First-principles data

Within r2SCAN+rVV10, amorphous (Al2O3)0.316(HfO2)0.434(TiO2)0.25 (remark: a learned potential made the glass; this method failed its lab check; its conductivities tend to be low) is found to have a k_AF (T = 600 K) of 1.19 W/mK.

Within r2SCAN+rVV10, amorphous Si57H35C8 at 2.213 g/cm³ (remark: a learned potential made the glass; the alloy has partly unmixed; this method failed its lab check; its conductivities tend to be low) is found to have a diffuson thermal conductivity (Allen-Feldman) at 300 K of 0.592 W/mK and a thermal diffusivity D at T = 300 K of 0.310 mm²/s.

Within r2SCAN+rVV10, amorphous (Al2O3)0.527(TiO2)0.473 (remark: a learned potential made the glass; this method failed its lab check; its conductivities tend to be low) is found to have a k_AF (T = 100 K) of 0.556 W/mK, a k_AF (T = 150 K) of 0.872 W/mK, a k_AF (T = 200 K) of 1.11 W/mK, a k_AF (T = 250 K) of 1.29 W/mK, a k_AF (T = 400 K) of 1.59 W/mK and a k_AF (T = 500 K) of 1.68 W/mK.

Within r2SCAN+rVV10, amorphous P15Te50S35 (remark: a learned potential made the glass) is found to have a harmonic specific heat at 100 K of 0.207 J/g·K, a harmonic specific heat at 150 K of 0.243 J/g·K, a harmonic specific heat at 200 K of 0.264 J/g·K, a harmonic specific heat at 250 K of 0.278 J/g·K, a harmonic specific heat at 300 K of 0.287 J/g·K and a harmonic specific heat at 400 K of 0.297 J/g·K.

Within r2SCAN+rVV10, amorphous C55Si27N11H7 at 2.098 g/cm³ (remark: a learned potential made the glass) is found to have a k_min(300 K) in the Cahill-Pohl model of 1.4 W/mK, a high-temperature k_min from the Cahill model of 2.0 W/mK, a longitudinal speed of sound of 8.89 km s⁻¹ and a transverse speed of sound of 5.16 km s⁻¹.

Within DFT (r2SCAN), amorphous La40Ta36Nb24 oxide (remark: a learned potential made the glass) is found to have a static dielectric constant ε_0 of 20.130.

Within r2SCAN+rVV10, amorphous Si34N28H38 (at.%, 1.779 g/cc) (remark: a learned potential made the glass) is found to have a scalar pressure P of -0.6 GPa.

Within r2SCAN+rVV10, amorphous (Al2O3)0.481(HfO2)0.281(TiO2)0.237 (remark: a learned potential made the glass) is found to have a high-frequency dielectric constant of 3.57 and a static dielectric constant ε_0 of 13.5.

amorphous Si65La30Al5 oxynitride with 19% N was studied in r2SCAN+rVV10 (remark: a learned potential made the glass; this method failed its lab check; its conductivities tend to be low), where its diffuson thermal conductivity (Allen-Feldman) at 300 K equals 0.724 W/mK and its thermal diffusivity D at T = 300 K equals 0.368 mm²/s.

Within r2SCAN+rVV10, amorphous Ti85Pb8Nb7 oxide (remark: a learned potential made the glass) is found to have a dens. of 4.56 g/cc.

amorphous Al80La20 oxide was studied in r2SCAN+rVV10 (remark: a learned potential made the glass), where its dens. equals 3.95 g/cc.

Within r2SCAN+rVV10, amorphous C82H18 (at.%, 2.378 g/cc) (remark: a learned potential made the glass; this method failed its lab check; its conductivities tend to be low) is found to have a k_AF (T = 100 K) of 0.405 W/mK, a k_AF (T = 150 K) of 0.743 W/mK, a k_AF (T = 200 K) of 1.08 W/mK, a k_AF (T = 250 K) of 1.38 W/mK, a k_AF (T = 400 K) of 2.02 W/mK and a k_AF (T = 500 K) of 2.28 W/mK.